{"formula": "Sr2Cu3Ga2", "sg": "C2/m", "xc": "r2SCAN", "ρλ along the worst axis [×10⁻¹⁶ Ω m²]": 38.2}
{"formula": "CeScSi3", "sg": "Cmcm", "xc": "r2SCAN", "Fermi-level density of states [per eV per atom]": 0.67}